Compound & Case & Theory & Remark & Core-level Ge 2p binding-energy shift (relative to the mean line inside the Si0.5Ge0.5 without the defect) [eV] \\
\hline
pseudomorphic Si0.5Ge0.5 on Si(001) & Ge atom (bonded to 4 Si at 2.39 to 2.40 Å; 3.8 Å from the defect's centre; 0.7 Å into the Si0.5Ge0.5 from the interface) at a Si vacancy (charge -1; spin moment 1 μB; 3.5 Å into the Si0.5Ge0.5 from the interface) in a stack & HSE06 ΔSCF & atoms' shifts narrowly missed their lab check; one small model of the interface; the mean of any spin-split line & -0.41 \\